First-principles data

We ran HSE06 on oxygen vacancy in amorphous In–Ga–Zn–O (In:Ga:Zn = 1:3:6) (site-averaged (3 sites), O site coordinated by 1 Ga + 2 Zn) (remark: a learned potential made the glass; probably too shallow; leaves out levels buried in the valence band; some of its traps are shallow in r2SCAN, and may ionise in a larger cell) and found that its filled Kohn-Sham defect level relative to the conduction band minimum, charge 0 is -1.75 eV.
When the gas-phase reaction Ga(iPr-amd) + H2O → Ga(OH) + HiPr-amd (iPr-amd: N,N'-diisopropylacetamidinato) is calculated with ωB97M(2)//PBE0-D3(BJ) (remark: not checked against measurements; the saddle lies below the separated products; the reactants first form a complex; the barrier from the reactants' complex may be much higher), the ΔH^‡ at 298 K for one step, referenced to isolated reactants is -15.9 kJ mol⁻¹.
We ran ωB97X-D3(BJ) on the gas-phase reaction CH3C(O)OH + Si(OCH3)(OSiH3)3 → Si(OH)(OSiH3)3 + CH3OC(CH3)O (second reactant: a molecular model of a methoxy group; surface modeled: silica) and found that its first reactant's reacting H–O bond length is 0.97 angstrom, its Mayer bond order in reactant 1 of the H–O bond involved in the reaction is 0.95, its separation between the C and O atoms of the second reactant's reacting bond is 1.42 angstrom, its Mayer bond order in reactant 2 of the C–O bond involved in the reaction is 0.87 and its carbon partial charge in reactant 2 (Hirshfeld scheme) is -0.02 e.
When the reaction O-H* + MoO2Cl2 → O-MoO2Cl* + HCl at a full inhibitor layer of butylphosphonic acid (bound by BuPO3H2 + OH* → PC4H10O3* + H2O; 3.4 per nm²), less one molecule per cell, on a-SiO2 (4.1 OH/nm²) (1.45 nm² surface unit cell) is calculated with ωB97M-V//r2SCAN+rVV10 (remark: not checked against measurements; one patch of a glass that a learned potential made; the slab has a lower form), the ΔE, separated reactants → adsorbed products is -0.40 eV.
We ran r2SCAN+rVV10 on wurtzite ZnO, 180° domain wall, (31-40) wall plane (IDB* inversion domain boundary, kinks every 3½ unit cells, wall step by motion of these kinks, biaxial strain of +1% normal to the c axis) (remark: not checked against measurements; small changes of the gap are unreliable) and found that its theoretical VBM–CBM gap (of a single domain, on the supercell's k-mesh) is 1.22 eV, its theoretical VBM–CBM gap (with the walls, on the supercell's k-mesh) is 1.22 eV, its upward shift of the valence band top from its single-domain position is 0.03 eV and its conduction band edge relative to a single domain's is 0.02 eV.
We ran r2SCAN ΔSCF on r2SCAN+rVV10 geometries on a surface Ti atom (bonded to 5 N, and to Si of the adsorbate; 0.1 Å below the adsorbate-free surface's top heavy atom) beside reacted SiHCl3 (split into Cl2HSi (on Ti) and Cl (on Ti)) on clean TiN(100) slab (adsorbed at a surface density of 0.86 × 10¹⁴ per cm²) (remark: its lab check passed, but had no case like this; other products may be lower) and found that its EB(Ti 2p3/2) − EB(substrate Ti 2p3/2) is 0.03 eV, its initial-state component of the Ti 2p3/2 binding energy shift with respect to the substrate line is -0.01 eV and its ΔBE_final(Ti 2p3/2) vs. substrate peak is 0.04 eV.
We ran r2SCAN+rVV10 on rescaled rev-vdW-DF2 geometries on B-doped Pt(111) (one substitutional dopant, site 4.6 Å below the surface) (boron relaxes away from the ideal site) (remark: the same calculation in rev-vdW-DF2 missed its lab check on pure metals) and found that its formation energy of substitutional B at the Pt site relative to BH3(g) − 3/2 H2(g) and Pt(s) is -1.06 eV.
When the gas-phase reaction WCl(NH2)5 → WCl(NH2)4 + NH2 is calculated with a collision-limit estimate on ωB97M(2)//PBE0-D3(BJ) (remark: not checked against measurements), the upper bound on log10(k∞/s⁻¹) at 200 °C is -3.3, the upper bound on log10(k∞/s⁻¹) at 300 °C is 0.7 and the upper bound on log10(k∞/s⁻¹) at 400 °C is 3.4.
We ran r²SCAN on polar o-ZrO2 with 6.25% of the cations replaced by Ge (single-domain (001) epitaxial film at 0% in-plane biaxial strain, single Zr30Ge2O64 SQS, 1 ∥ long axis, 3 ∥ polarization defined relative to the fluorite phase) (remark: not checked against measurements) and found that its stiffness coefficient C11 is 282 GPa, its stiffness coefficient C22 is 371 GPa, its stiffness coefficient C33 is 380 GPa, its stiffness coefficient C23 is 131 GPa, its stiffness coefficient C13 is 86 GPa and its stiffness coefficient C12 is 110 GPa.
When gaseous SnF3I (name: trifluoroiodotin) is calculated with binary-encounter-Bethe (BEB) theory on Hartree-Fock orbitals with an ωB97M-V threshold (remark: not checked against measurements), the total electron impact ionisation cross-section at 100 eV is 9.65 Å², the total electron impact ionisation cross-section at 200 eV is 8.03 Å², the total electron impact ionisation cross-section at 500 eV is 4.95 Å² and the total electron impact ionisation cross-section at 1000 eV is 3.07 Å².
We ran LDA on an antiparallel bilayer of GaSe-type AlS on H-MoTe2 in AbA BaaB stacking (sites labeled bottom to top, uppercase for anions and lowercase for cations, strained to the same lattice parameter) (remark: not checked against measurements) and found that its interlayer distance between facing atomic planes is 3.239 angstrom, its electrostatic potential jump from the vacuum below to the vacuum above is 29.6 mV, its rigid-layer shear mode frequency is 20.1 cm-1 and its rigid-layer LBM frequency is 34.5 cm-1.
We ran B3LYP-D4/C-PCM on the first intermediate in the aqueous cleavage of the Si-N bond of Si(NH2)3-NH2 (a cluster model of silicon nitride) by water (helped by H3PO4) (3 further explicit waters, etchant at 1 mol/L, associative path; at this point: adduct) and found that its Si(central)–N(leaving) bond length is 1.871 angstrom, its Si–O bond distance (new bond) is 1.840 angstrom and its new bond–leaving group bond angle is 85 degrees.
We ran ωB97M-V//ωB97X-D3(BJ) on the gas-phase dissociative ionization e⁻ + Mo(CO)3(PMe3) → Mo(CO)2(PMe3)⁺ + CO + 2 e⁻ (remark: not checked against measurements; far from the other functionals) and found that its thermochemical threshold at 0 K is 8.13 eV.
We ran r²SCAN on wz-AlN:Zn,Zr with 8.33% Zn and 8.33% Zr as percentages of all cation sites ((0001) growth plane, -3% biaxial strain, disorder represented by a single quasi-random Al40Zn4Zr4N48 supercell) (remark: the same calculation in r2SCAN+rVV10 missed its lab check) and found that its εxx^∞ (x ⊥ c) is 4.65 and its ε∞ (E ∥ c) is 4.99.
When the reaction Hf(CF3COO)4* + 4 H* (on O) → Hf vacancy holding 4 H + Hf(CF3COO)4(g) at a top Hf atom (originally bonded to 6 O) on HfO2(-111) (monoclinic phase, bare surface) (surface unit cell of 1.31 nm²) is calculated with rev-vdW-DF2//r2SCAN+rVV10 (remark: not checked against measurements; a state may be metastable), the etch product desorption energy is 5.54 eV.
When diffusion of the Ni vacancy along the Σ5 (310)[001] symmetric tilt grain boundary in CsCl-type NiAl is calculated with r²SCAN (remark: not checked against measurements), the migration barrier Em, [001] direction is 1.31 eV, the migration barrier Em, [1-30] direction is 2.36 eV, the lowest-direction migration energy relative to bulk is -1.48 eV and the migration barrier in the easiest direction minus the bulk's, plus the segregation energy is -1.55 eV.